Computed values

crystal  symmetry  system  theory  surface formation energy [J/m2]
orthorhombic Ba2Se3Zn (101) surface  Pnma  terminated by Ba over 2 Se and Se  r²SCAN+rVV10  0.62
NiAs-type ScTe  P63/mmc  (0001) surface, ending in half a plane of Te over Sc  r²SCAN+rVV10  1.13
cobaltite (cobalt arsenic sulfide)  -  (010) surface, terminated by S over Co  r²SCAN  0.96
orthorhombic tungsten diphosphide (100) surface  -  terminated by WP2 over WP2  r²SCAN  2.57
rhombohedral Ba3GdInS6 (05-54) surface  R-3c  terminated by S over S and S  r²SCAN+rVV10  0.77
monoclinic As2BK3 (110) surface  C2/c  terminated by KAs over K  r²SCAN+rVV10  0.33
tetragonal K2NiO2 (101) surface  I4/mmm  terminated by K over O  r²SCAN+U  0.43
orthorhombic B4GdRe (041) surface  Pbam  terminated by 2 B over GdReB2  r²SCAN  2.35
RbSb2(PO4)(SO4)2  P-1  (011) surface, ending in Rb over O  r²SCAN  0.18
triclinic CoNd2O14S2Te2 (010) surface  P-1  terminated by O over O and O  r²SCAN+U  0.37
orthorhombic AlAs3Sr3 (001) surface  Cmce  terminated by Sr over 2 Sr  r²SCAN+rVV10  0.56
Ir3Si  I4/mcm  (101) surface, ending in Ir over IrSi  r²SCAN  2.46
orthorhombic IrMnZr (101) surface  Imma  terminated by half a layer of Mn over Zr  r²SCAN  2.36
YCoSn  Pnma  (001) surface, ending in Y over Sn  r²SCAN  1.56
tetragonal Ca3S4Sn (110) surface  P4/mmm  terminated by Ca3S4Sn over Ca3S4Sn  r²SCAN  0.39
orthorhombic Ba3CCl4O3 (010) surface  Pnma  terminated by Cl over Ba and O  r²SCAN  0.37
monoclinic NaO11P3U (100) surface  P21/c  terminated by 2 O over O  r²SCAN  0.62
PdSeO3  P21/m  (001) surface, ending in Se over 2 O  r²SCAN+rVV10  0.22
monoclinic ordered SrSe0.2S0.8 (31-2) surface  C2/m  terminated by Sr5SeS4 over Sr5SeS4  r²SCAN+rVV10  0.55
monoclinic C6Hf5Nb (010) surface  C2/m  terminated by Hf2C2 over HfNbC2  r²SCAN  3.71
tetragonal Ca2NSbZn (100) surface  P4/mmm  terminated by half a layer of CaSb over CaZnN  r²SCAN  0.79
monoclinic Ca2CoO6W (010) surface  P21/c  terminated by O over O  r²SCAN+U  1.11
cubic antiperovskite BiCa3N (100) surface  -  terminated by half a layer of Ca2N over CaBi  r²SCAN  1.11
orthorhombic CoSnTm (001) surface  Pnma  terminated by Tm over Sn  r²SCAN  1.67